Computed values

Al4CoPtRh2 (R-3m)
functional: hybrid DFT (HSE06)
average DOS within approximately ±0.2 eV of the Fermi level: 0.144 states/eV per atom
spin polarization near the Fermi level: 25.81 %
polycrystalline shear modulus in the Voigt-Reuss-Hill approximation: 101.7 GPa
modulus of elasticity (Hill average): 259.3 GPa
C11: 338.8 GPa
C12: 125.5 GPa

SnNi2MnSc2 (P-3m1)
functional: DFT (PBEsol)
average DOS within approximately ±0.2 eV of the Fermi level: 1.110 states/eV per atom
spin polarization near the Fermi level: -57.59 %
polycrystalline shear modulus in the Voigt-Reuss-Hill approximation: 37.32 GPa
modulus of elasticity (Hill average): 97.64 GPa
C11: 120.9 GPa
C12: 73.40 GPa

Ti4CuAl5 (P-6m2)
functional: MS-PBEl
average DOS within approximately ±0.2 eV of the Fermi level: 0.907 states/eV per atom

MnFe2In (Fm-3m)
functional: DFT (PBEsol)
remark: not the ground state
average DOS within approximately ±0.2 eV of the Fermi level: 1.472 states/eV per atom
Fermi velocity averaged over the Fermi surface: 1.510 10⁵ m/s
spin polarization near the Fermi level: -31.67 %
largest atomic spin magnetic moment: 2.259 μB

InGa3AsSb3 (Cm), at 1.5 GPa
functional: r²SCAN+SOC
average DOS within approximately ±0.2 eV of the Fermi level: 0.365 states/eV per atom

SnNi2La2 (Immm), constrained to the La2Pd2Sn lattice
functional: hybrid DFT (HSE06)
average DOS within approximately ±0.2 eV of the Fermi level: 0.272 states/eV per atom

Au2CdGeTe4 (I-42m)
functional: OFR2
average DOS within approximately ±0.2 eV of the Fermi level: 0.102 states/eV per atom

γ''-Ni3Nb (I4/mmm)
functional: DFT (PBEsol)
average DOS within approximately ±0.2 eV of the Fermi level: 0.416 states/eV per atom
Fermi velocity averaged over the Fermi surface: 4.033 10⁵ m/s
direction-averaged ω_p: 4.204 eV
unscreened plasma energy in the basal plane: 4.540 eV
c-axis Drude plasma frequency: 3.435 eV
⟨ρλ⟩ (orientational average): 13.22 10⁻¹⁶ Ω m²

NiCu3 (P63/mmc)
functional: DFT (r2SCAN)
average DOS within approximately ±0.2 eV of the Fermi level: 0.456 states/eV per atom

NiBaAs2 (Cmcm)
functional: DFT-LDA
average DOS within approximately ±0.2 eV of the Fermi level: 0.397 states/eV per atom

Sc4PSe3 (Pm-3m)
functional: DFT (r2SCAN)
remark: doubtful
average DOS within approximately ±0.2 eV of the Fermi level: 0.482 states/eV per atom

Y2ZnC (P63/mmc)
functional: r²SCAN+SOC
average DOS within approximately ±0.2 eV of the Fermi level: 0.928 states/eV per atom